[DFT-r2SCAN] HfSiO4 (I41/amd), vacancy of O next to interstitial H, charge -3 (remark: such values missed their lab check; the frozen core may make Si's shifts 10 to 20% too large): initial-state chemical shift of the silicon 2p binding energy for one atom 1.4 Å from the centre of the defect, referenced to the perfect lattice = -2.33 eV, initial-state chemical shift of the silicon 2p binding energy for one atom 3.0 Å from the centre of the defect, referenced to the perfect lattice = -0.71 eV
[DFT-r2SCAN] 4H-silicon carbide (P63mc), defect pair of a F-on-C substitution and an As-on-Si substitution (F_C–As_Si), 4H, 0 charge state, an Si site coordinated by 4 C (1.89–1.90 Å) and an C site coordinated by 4 Si (1.89 Å) (remark: such values missed their lab check): initial-state chemical shift of the silicon 2p binding energy for one atom 2.2 Å from the centre of the defect, referenced to the perfect lattice = 0.45 eV, initial-state chemical shift of the carbon 1s binding energy for one atom 2.4 Å from the centre of the defect, referenced to the perfect lattice = 0.49 eV, initial-state chemical shift of the silicon 2p binding energy for one atom 2.4 Å from the centre of the defect, referenced to the perfect lattice = 0.79 eV, initial-state chemical shift of the silicon 2p binding energy for one atom 2.5 Å from the centre of the defect, referenced to the perfect lattice = -0.36 eV, initial-state chemical shift of the carbon 1s binding energy for one atom 2.7 Å from the centre of the defect, referenced to the perfect lattice = 0.44 eV, initial-state chemical shift of the carbon 1s binding energy for one atom 2.8 Å from the centre of the defect, referenced to the perfect lattice = 0.18 eV